DFT results

tetragonal PbCs₂F₄ [I4/mmm, tetragonal] was studied in r2SCAN meta-GGA, where its per-atom electron population of the occupied F(2p) states equals 5.7 and its mean energy of the filled fluorine 2p states measured from the valence band edge equals -3.32 eV.
cubic AlRuMnSc [F4̄3m, cubic] was studied in r2SCAN meta-GGA, where its per-atom electron population of the occupied Sc(3d) states equals 2.0, its mean energy of the filled scandium 3d states measured from the valence band edge equals -2.37 eV, its per-atom electron population of the occupied Mn(3d) states equals 5.6, its mean energy of the filled manganese 3d states measured from the valence band edge equals -3.55 eV, its per-atom electron population of the occupied Ru(4d) states equals 7.6 and its mean energy of the filled ruthenium 4d states measured from the valence band edge equals -2.38 eV.
Within r2SCAN+rVV10, AgFe2GaTe4 [I-42m] is found to have a per-atom electron population of the occupied Ag(4d) states of 9.9, a mean energy of the filled silver 4d states measured from the valence band edge of -4.22 eV, a per-atom electron population of the occupied Fe(3d) states of 6.5, a mean energy of the filled iron 3d states measured from the valence band edge of -3.18 eV, a per-atom electron population of the occupied Ga(4s) states of 1.2 and a mean energy of the filled gallium 4s states measured from the valence band edge of -7.37 eV.
monoclinic MnCeLi₂Cl₈ [P2/m, monoclinic] was studied in r2SCAN+U+rVV10, where its per-atom electron population of the occupied Ce(5d) states equals 2.0, its per-atom electron population of the occupied Ce(4f) states equals 1.0, its mean energy of the filled cerium 4f states measured from the valence band edge equals -2.03 eV, its per-atom electron population of the occupied Mn(3d) states equals 5.2, its mean energy of the filled manganese 3d states measured from the valence band edge equals -3.01 eV and its per-atom electron population of the occupied Cl(3p) states equals 5.5.
orthorhombic Ru₂YSiC [Cmcm, orthorhombic] was studied in r2SCAN meta-GGA, where its per-atom electron population of the occupied Y(4d) states equals 2.0, its per-atom electron population of the occupied Ru(4d) states equals 7.3, its centroid of the occupied Ru 4d PDOS (EF = 0) equals -3.04 eV, its per-atom electron population of the occupied Si(3p) states equals 2.8, its centroid of the occupied Si 3p PDOS (EF = 0) equals -3.73 eV and its per-atom electron population of the occupied C(2p) states equals 3.0.
tetragonal Cu₂BiNaO₄ [P4/nmm, tetragonal] was studied in r2SCAN+U, where its per-atom electron population of the occupied O(2p) states equals 5.1 and its mean energy of the filled oxygen 2p states measured from the valence band edge equals -2.87 eV.
Within r2SCAN+rVV10, Ba2NiRhSi2 [P-4m2] is found to have a per-atom electron population of the occupied Ba(5p) states of 6.0, a centroid of the occupied Ba 5p PDOS (EF = 0) of -13.99 eV, a per-atom electron population of the occupied Ni(3d) states of 8.9, a centroid of the occupied Ni 3d PDOS (EF = 0) of -2.43 eV, a per-atom electron population of the occupied Rh(4d) states of 8.4 and a centroid of the occupied Rh 4d PDOS (EF = 0) of -3.43 eV.
triclinic RuMn₂CoN₄ [P1, triclinic] was studied in r2SCAN meta-GGA, where its per-atom electron population of the occupied Co(3d) states equals 7.4, its centroid of the occupied Co 3d PDOS (EF = 0) equals -2.78 eV, its per-atom electron population of the occupied Mn(3d) states equals 5.3, its centroid of the occupied Mn 3d PDOS (EF = 0) equals -3.48 eV, its per-atom electron population of the occupied Ru(4d) states equals 6.5 and its centroid of the occupied Ru 4d PDOS (EF = 0) equals -3.70 eV.
tetragonal Nb₂Si [I4/mcm, tetragonal] was studied in r2SCAN meta-GGA, where its per-atom electron population of the occupied Nb(4d) states equals 4.3, its centroid of the occupied Nb 4d PDOS (EF = 0) equals -2.32 eV, its per-atom electron population of the occupied Si(3p) states equals 2.8 and its centroid of the occupied Si 3p PDOS (EF = 0) equals -3.94 eV.
Ba2VO4 [P21/c] was studied in r2SCAN+U, where its per-atom electron population of the occupied Ba(5p) states equals 5.9, its mean energy of the filled barium 5p states measured from the valence band edge equals -13.28 eV, its per-atom electron population of the occupied V(3d) states equals 3.1, its mean energy of the filled vanadium 3d states measured from the valence band edge equals -4.40 eV, its per-atom electron population of the occupied O(2p) states equals 5.1 and its mean energy of the filled oxygen 2p states measured from the valence band edge equals -4.37 eV.
tetragonal Al₄Au₃Ca₂Si [P4̄m2, tetragonal] was studied in r2SCAN meta-GGA, where its per-atom electron population of the occupied Au(5d) states equals 9.6, its centroid of the occupied Au 5d PDOS (EF = 0) equals -5.63 eV, its per-atom electron population of the occupied Al(3p) states equals 2.5, its centroid of the occupied Al 3p PDOS (EF = 0) equals -3.37 eV, its per-atom electron population of the occupied Si(3p) states equals 3.1 and its centroid of the occupied Si 3p PDOS (EF = 0) equals -3.73 eV.
Within r2SCAN+U, orthorhombic manganese(III) fluoride [Pbam, orthorhombic] is found to have a per-atom electron population of the occupied Mn(3d) states of 4.7, a mean energy of the filled manganese 3d states measured from the valence band edge of -3.93 eV, a per-atom electron population of the occupied F(2p) states of 5.6 and a mean energy of the filled fluorine 2p states measured from the valence band edge of -4.07 eV.
Na3La2UTe6 [C2/m] was studied in r2SCAN+rVV10, where its per-atom electron population of the occupied Te(5s) states equals 1.7, its mean energy of the filled tellurium 5s states measured from the valence band edge equals -10.97 eV, its per-atom electron population of the occupied Te(5p) states equals 4.7 and its mean energy of the filled tellurium 5p states measured from the valence band edge equals -2.57 eV.
Within r2SCAN meta-GGA, tetragonal Ga₂Zn₂La [I4/mmm, tetragonal] is found to have a per-atom electron population of the occupied La(5d) states of 2.4, a centroid of the occupied La 5d PDOS (EF = 0) of -2.31 eV, a per-atom electron population of the occupied La(4f) states of 0.2, a centroid of the occupied La 4f PDOS (EF = 0) of -1.58 eV, a per-atom electron population of the occupied Zn(3d) states of 9.9 and a centroid of the occupied Zn 3d PDOS (EF = 0) of -7.50 eV.
monoclinic ZrAg₂F₆ [P2₁/c, monoclinic] was studied in r2SCAN meta-GGA, where its per-atom electron population of the occupied Ag(4d) states equals 10, its mean energy of the filled silver 4d states measured from the valence band edge equals -0.60 eV, its per-atom electron population of the occupied Zr(4d) states equals 1.5, its mean energy of the filled zirconium 4d states measured from the valence band edge equals -4.93 eV, its per-atom electron population of the occupied F(2p) states equals 5.6 and its mean energy of the filled fluorine 2p states measured from the valence band edge equals -3.90 eV.
NiAs-type magnesium telluride [P6₃/mmc, hexagonal] was studied in r2SCAN+rVV10, where its per-atom electron population of the occupied Te(5s) states equals 1.9, its mean energy of the filled tellurium 5s states measured from the valence band edge equals -10.64 eV, its per-atom electron population of the occupied Te(5p) states equals 5.3 and its mean energy of the filled tellurium 5p states measured from the valence band edge equals -2.19 eV.
tetragonal IrNiScSi₃ [I4/mmm, tetragonal] was studied in r2SCAN meta-GGA, where its per-atom electron population of the occupied Sc(3d) states equals 1.9, its centroid of the occupied Sc 3d PDOS (EF = 0) equals -2.42 eV, its per-atom electron population of the occupied Ni(3d) states equals 8.9, its centroid of the occupied Ni 3d PDOS (EF = 0) equals -3.01 eV, its per-atom electron population of the occupied Ir(5d) states equals 8.1 and its centroid of the occupied Ir 5d PDOS (EF = 0) equals -3.61 eV.
Within r2SCAN meta-GGA, monoclinic IrRu₂Ni₂ [P2₁/m, monoclinic] is found to have a per-atom electron population of the occupied Ni(3d) states of 8.8, a centroid of the occupied Ni 3d PDOS (EF = 0) of -2.09 eV, a per-atom electron population of the occupied Ru(4d) states of 7.2, a centroid of the occupied Ru 4d PDOS (EF = 0) of -3.46 eV, a per-atom electron population of the occupied Ir(5d) states of 7.8 and a centroid of the occupied Ir 5d PDOS (EF = 0) of -4.18 eV.
Within r2SCAN meta-GGA, tetragonal Ni₂CoZr₈ [I4/mmm, tetragonal] is found to have a per-atom electron population of the occupied Zr(4d) states of 3.1, a centroid of the occupied Zr 4d PDOS (EF = 0) of -1.60 eV, a per-atom electron population of the occupied Co(3d) states of 7.8, a centroid of the occupied Co 3d PDOS (EF = 0) of -2.17 eV, a per-atom electron population of the occupied Ni(3d) states of 8.8 and a centroid of the occupied Ni 3d PDOS (EF = 0) of -2.16 eV.
Within r2SCAN meta-GGA, monoclinic Ag₄Pd₃Sc₂ [C2/m, monoclinic] is found to have a per-atom electron population of the occupied Sc(3d) states of 1.8, a centroid of the occupied Sc 3d PDOS (EF = 0) of -2.46 eV, a per-atom electron population of the occupied Pd(4d) states of 9.4, a centroid of the occupied Pd 4d PDOS (EF = 0) of -2.90 eV, a per-atom electron population of the occupied Ag(4d) states of 9.8 and a centroid of the occupied Ag 4d PDOS (EF = 0) of -5.04 eV.
Ba2SrGa [P4/mmm] was studied in r2SCAN meta-GGA, where its per-atom electron population of the occupied Ba(5p) states equals 6.0, its centroid of the occupied Ba 5p PDOS (EF = 0) equals -14.29 eV, its per-atom electron population of the occupied Ga(4s) states equals 1.8, its centroid of the occupied Ga 4s PDOS (EF = 0) equals -5.62 eV, its per-atom electron population of the occupied Ga(4p) states equals 3.0 and its centroid of the occupied Ga 4p PDOS (EF = 0) equals -0.99 eV.
Within r2SCAN meta-GGA, orthorhombic ZnCrMg₁₄ [Amm2, orthorhombic] is found to have a per-atom electron population of the occupied Cr(3d) states of 5.2, a centroid of the occupied Cr 3d PDOS (EF = 0) of -1.94 eV, a per-atom electron population of the occupied Zn(3d) states of 10 and a centroid of the occupied Zn 3d PDOS (EF = 0) of -7.36 eV.
Ti2Ge3 [Cmce] was studied in r2SCAN meta-GGA, where its per-atom electron population of the occupied Ti(3d) states equals 3.0, its centroid of the occupied Ti 3d PDOS (EF = 0) equals -1.70 eV, its per-atom electron population of the occupied Ge(4s) states equals 1.5, its centroid of the occupied Ge 4s PDOS (EF = 0) equals -8.46 eV, its per-atom electron population of the occupied Ge(4p) states equals 2.7 and its centroid of the occupied Ge 4p PDOS (EF = 0) equals -3.11 eV.
Ba2AgZn4In3 [P-4m2] was studied in r2SCAN meta-GGA, where its per-atom electron population of the occupied In(5s) states equals 1.6, its centroid of the occupied In 5s PDOS (EF = 0) equals -5.43 eV, its per-atom electron population of the occupied In(5p) states equals 3.3 and its centroid of the occupied In 5p PDOS (EF = 0) equals -1.98 eV.